Task: estimate the r2SCAN+D4 result for YSF (yttrium fluorosulfide) (space group P213).
Answer: computed band gap 4.29 eV